First-principles data

(11-20) PdAuCuSn2 surface [No. 156], 4.4 Å thick layer | N12 (remark: doubtful: it includes the strain energy of another functional's geometry) | specific surface energy 0.70 J m⁻²
YNi2Zn4 [I4/mmm] | DFT-PBEsol | electronic DOS in a window of about ±0.2 eV centered on the Fermi energy 0.487 states/eV per atom | modulus of rigidity (Hill average) 53.88 GPa | Hill-averaged Young's modulus 140.9 GPa | elastic constant C11 189.3 GPa | elastic constant C12 119.3 GPa | elastic constant C13 55.36 GPa
Y8P3Te4Se [No. 166], Y-site La (LaY) (next to 3 P and 3 Te), site fraction 1/16 | hybrid DFT (HSE06) | substitutional energy -0.09 eV
Pt3TiTeSe7 [Cm] | optB88-vdW | calculated band-gap energy 0.00 eV
double perovskite Ba2ScSbO6, O-site P (PO), site fraction 1/24 | SevenNet-l3i5 (machine-learned potential) | substitutional energy 6.47 eV
NiAu2Sn4 [No. 12] | r2SCAN+rVV10 | E_f -0.17 eV per atom
YScFe2CGe2 [No. 8], neutral Fe on the C site (FeC), supercell size: 28 atoms | r2SCAN+rVV10 | electronic DOS in a window of about ±0.4 eV centered on the Fermi energy 0.546 states/eV per atom
SrAgGe3 [I4mm], (100) surface, 9.1 Å film | DFT (r2SCAN) | mean nearest-neighbour (NN) spacing 2.728 Å | z_max − z_min of the slab's atomic positions 7.111 Å | smallest interatomic separation 2.548 Å
(100) SmSF surface [No. 129], 7.7 Å thick layer | SevenNet-0 (machine-learned potential) | specific surface energy 0.82 J m⁻²
Sr2MgRh4Ge3 [No. 21] | PBEsol+DMFT | largest long-lived d-shell local moment in the paramagnetic state 0.040 Bohr magnetons | largest unscreened (instantaneous) d-shell local moment 1.159 Bohr magnetons
Al5P4Sb [I-4], (100) surface, 8.8 Å film | BLYP+D3 (remark: doubtful: it includes the strain energy of another functional's geometry) | specific surface energy 1.84 J m⁻²
Mo2Re2S5TeSe2 [Pm] | vdW-DF2 | electronic DOS in a window of about ±0.4 eV centered on the Fermi energy 0.450 states/eV per atom
Yb2PdPt5 [No. 139] | DFT (LDA) | electronic DOS in a window of about ±0.4 eV centered on the Fermi energy 0.763 states/eV per atom | E_mix (ref. YbPt3 and YbPd3, both Pm-3m) -1.835 meV atom⁻¹
Sr2Rh5Zn5 [Pmmm], neutral Zn vacancy (next to 4 Rh and 4 Zn), 24-atom cell, from the pure elements | DFT (r2SCAN) | E_f 1.85 eV
(010) Hf2TiN surface [No. 71], 6.1 Å thick layer | vdW-DF2 | electronic DOS in a window of about ±0.2 eV centered on the Fermi energy 0.757 states/eV per atom
LaPt4CuGa2 [No. 166], Ga-site Zn (ZnGa), site fraction 1/8 | DFT-PBEsol | substitutional energy 0.56 eV
Al4PAs3 [Pm], neutral As interstitial, 32-atom cell | rVV10 (remark: doubtful: the moment doesn't fit the electron count, so bands are partly filled on this k-mesh) | net μ_spin per cell 0.732 Bohr magnetons | largest on-site spin moment 0.121 Bohr magnetons
Ca2Y4Ag3 [No. 38] | r2SCAN+rVV10 | electronic DOS in a window of about ±0.4 eV centered on the Fermi energy 0.881 states/eV per atom
Cd2ZnS2Se [No. 146], neutral S vacancy (VS) (next to 2 Cd and 2 Zn), 48-site supercell, all Δμ = 0 relative to the elemental phases | DFT (LDA) | E_f 2.89 eV
TaMo3S4Se4 [No. 1], Se-site As (AsSe) (site 3 of 4), site fraction 1/8 | r2SCAN+D3(BJ) | substitutional energy 1.54 eV
Cs3RbMg4P4 [No. 107] | TASK (remark: doubtful) | hole eff. mass (directional harmonic avg.) 0.959 m_0
Zr7SnNb2C4N6 [Cm], far pair | DFT (r2SCAN) | electronic DOS in a window of about ±0.4 eV centered on the Fermi energy 0.276 states/eV per atom
PdSe6Br2 [No. 2], neutral Br vacancy (VBr), supercell size: 27 atoms | rVV10 | calculated energy separation between the highest filled and lowest empty states 0.177 eV
Hg3Se2Te [Cc] | Stillinger-Weber (force field) (remark: without LO-TO splitting) | highest Γ-point phonon frequency 211 cm⁻¹